1. O/Ir(111) at θ = 1/4 ML, fcc hollow sites, (2×2), band of the C-H stretch of CH bonded to two C and Ir (the higher in wavenumber of 2 such; 4 modes per cell) at the reacting site after the step RuCp2 → Ru(C5H5)* + C5H5*, simulation cell of 1.0 nm²: rev-vdW-DF2 (remark: such values missed their lab check in r2SCAN+rVV10; the product may have lower forms) ω_harm (intensity-weighted mean) 3102 1/cm
2. Cl-modified W(110) (4.7 Cl nm⁻² added to the bare surface), recoil ejection of W from the surface, W given momentum along the outward surface normal, 10 W-W and 2 W-Cl bonds to the rest of the surface, Δz = 1.83 Å below the highest atom, 0.85 nm² cell, 0 K: r2SCAN molecular dynamics (remark: this method missed its lab check on differences between elements' cohesive energies; the free atom's calculated spin isn't the real one's; it probably has to squeeze past another atom) minimum recoil energy for ejection 13.0 eV, recoil-threshold to frozen-atom-removal energy ratio 1.39
3. amorphous WO3, one He atom, at one cell's lowest site, centred 3.01 Å from the nearest atom of the undisturbed glass, closest contact He to O 3.02 Å, at rest: r2SCAN+rVV10 (remark: a learned potential made the glass; its cells are open ones, with large voids) harmonic wavenumber ν̃ of the highest-frequency guest mode in a rigid glass matrix 80 1/cm
4. zinc-blende InP (F-43m), Pd on In's site, in its lowest form at each charge: DD-r2SCAN (remark: the spin is unsure) lowest eigenvalue of the elastic dipole tensor in charge state -1, with the Fermi level at the VBM (positive for lattice expansion) -8.2 eV, median eigenvalue of P_ij for q = -1 and E_F = E_v (positive = lattice expansion) -7.4 eV, P_1 in the -1 charge state for E_F = E_v (elastic dipole principal values ordered P_1 ≥ P_2 ≥ P_3, positive for dilatation of the crystal) -1.2 eV
5. interstitial O in non-crystalline In₂O₃, site hosting a peroxide (O–O) dimer at q = 0, O neighbours In at 2.17, 2.46, 2.46 Å and O neighbours In at 2.12, 2.22 Å, n-type limit with E_F at the CBM, O chemical potential from ½O₂: DD-PBE0 (remark: a learned potential made the glass; not checked against measurements, and a related check on crystals missed; a single hole may be bound too weakly; one site in one model; may include the glass's own relaxation) defect formation energy E^f[X^q] for q = -1 0.18 eV
6. planar-constrained hexagonal h-GaN with 8.33% of the cations replaced by Mg and 8.33% by Ti, on a wurtzite-phase (0001) template at 0% epitaxial strain, single quasirandom Ga₄₀Mg₄Ti₄N₄₈ supercell: GGA-PBEsol (remark: not checked against measurements) energy relative to the wurtzite film 432.0 meV per formula unit
7. alpha-Al2O3 (R-3c), Mg on Al's site next to Si on Al's site, charge +1, spin 1/2, about C1 symmetry, nucleus: Al with 6 O at 1.83 to 1.98 Å, 1.87 Å from the atom with the most spin: DD-PBE0 on HSE06 geometries ²⁷Al nuclear quadrupole coupling constant (NQCC) -2.41 MHz, ∫(ρ↑ − ρ↓) dV over the atom's Voronoi cell -0.009 electrons
8. HCOOH* → CHOH* + O* on Mo(321) precovered with 9.0 CO/nm², A = 1.11 nm²: harmonic transition-state theory on optB88-vdW//rev-vdW-DF2 (remark: the same calculation in rev-vdW-DF2 missed its lab check on clean surfaces' barriers; the surface itself rearranges; the layer has a lower arrangement that the search missed; the barrier may be too high, as the path starts above the reactants' lowest state; the layer rearranges into a higher form than its reference, and a lower one may exist; the search may have missed a lower arrangement of the layer) decadic logarithm of the forward rate coefficient in s⁻¹ at 200 °C 9.1, decadic logarithm of the forward rate coefficient in s⁻¹ at 300 °C 9.7, decadic logarithm of the forward rate coefficient in s⁻¹ at 400 °C 10.2